compound, system, functional, remark, surface stress along the 8.37 Å cell edge (tensile positive) [N/m], "τ⊥ (surface stress normal to the 8.37 Å cell edge, tension positive) [N/m]", abs. shear surface stress (along the 8.37 Å cell axis) [N/m]
(210)-cut slab of B1-MgO (Fm-3m) with 16 cationic layers and vacuum on both sides, "2×1 cell, with 4 H2O taken up on each face per 39 Å² cell", r²SCAN+rVV10, not checked against measurements, 0.27, 0.18, 0.02